First-principles data

DFT (r2SCAN) run on intermetallic BaAg₅ (P6/mmm) finished: photon-energy span of the optically clear window above the lowest-lying plasmon mode = 0.00 eV, hyperbolic window width ΔE = 0.00 eV, chroma in the L*a*b* color space = 7, CIELAB L* = 88, CIELAB a* = -1, b* = 7
DFT (r2SCAN) run on LaRh2Sb2 (P4/nmm) finished: volume per atom = 21.8 A^3/atom
DFT (PBEsol) run on Zr2MoRu (Fm-3m) finished: ρ(300 K) for 8 nm × 8 nm wire = 19.9 micro-ohm cm
r2SCAN+rVV10 run on cubic PbCsF₃ (Pm-3m) finished: density = 5.96 g/cm^3, energy above the convex hull of competing phases = 22 meV atom⁻¹, E_coh = 4.03 eV per atom; vs measured: density = 6 g/cm³
DFT (PBEsol) run on K2Pd3O4 (R-3m) finished: heat of formation = -0.80 eV per atom
r2SCAN, of the electrons alone, at long wavelengths run on CdGeN₂ (I-42d) finished: optical index n = 2.508, Δn = 0.022
DFT (r2SCAN) run on ScZrZn (I4mm) finished: volume per atom = 20.3 A^3/atom
DFT (PBEsol) run on In2Pb4Sn (I4/mmm) finished: coherence length ξ of the defect-free superconductor = 126 nm, λ⟨ω²⟩ = 51 meV², superconducting gap variation over the Fermi surface = 28 %, intrinsic London penetration depth = 36 nm, ω_ln = 5.2 meV
DFT (r2SCAN) run on CaAl2Si2-type BaCd2As2 (P-3m1) finished: density = 6.14 g/cm^3, energy above the convex hull of competing phases = -86 meV atom⁻¹, E_coh = 2.79 eV per atom
DFT (r2SCAN) run on ytterbium iridium silicide YbIr₂Si₂ (I4/mmm) finished: heat of formation = -1.11 eV per atom
r2SCAN+rVV10 run on RbBiS2 (C2/c) finished: volume per atom = 32.2 A^3/atom
DFT (r2SCAN) run on sodium barium iron hydride Na₂BaFeH₆ (F-43m) finished: volume per atom = 11.4 A^3/atom
DFT (r2SCAN) run on BaB₂O₃F₂ (P31m) finished: net spin moment = 0.00 μB per atom
DFT (PBEsol) run on wolframite-type TaScO₄ finished: volume per atom = 11.5 A^3/atom
DFT (r2SCAN) run on CsRb2Au5Zn2 (Amm2) finished: heat of formation = -0.30 eV per atom
DFT (r2SCAN) run on lithium magnesium hafnium nitride Li₂Mg₄Hf₉N₁₄ (P-3m1) finished: volume per atom = 11.1 A^3/atom
DFT (r2SCAN) run on Pt4Cd2Si (P4/mmm) finished: electron-phonon resistivity at 300 K = 6.1 micro-ohm cm
DFT (r2SCAN) run on Er₂BaSi₃O₁₀ (P2₁/m) finished: static k value = 9.7
r2SCAN+rVV10 run on KOH·H₂O (Cm) finished: density = 2.00 g/cm^3, energy above the convex hull of competing phases = 6 meV atom⁻¹, E_coh = 3.60 eV per atom
DFT (r2SCAN) run on barium antimonide Ba₂Sb (I4/mmm) finished: density = 5.03 g/cm^3, energy above the convex hull of competing phases = 26 meV atom⁻¹, E_coh = 3.30 eV per atom, DOS(E_F) = 0.42 per eV per atom; vs measured: density = 5.23 g/cm³ (La2Sb type, X-ray diffraction)
DFT (r2SCAN) run on sodium gold phosphide Na₂AuP (Cmcm) finished: calculated smallest direct band-gap energy E_g,dir = 0.55 eV
r2SCAN+rVV10 run on silver cadmium niobium fluoride AgCd₂NbF₆ (P-31m) finished: net spin moment = 0.00 μB per atom
DFT (r2SCAN) run on rubidium beryllium fluoride RbBe₂F₅ (C2) (remark: without LO-TO splitting) finished: maximum zone-center phonon frequency (no LO-TO splitting) = 968 cm^-1
DFT (r2SCAN) run on BaLaPt4Ge4 (Pm) finished: net spin moment = 0.00 μB per atom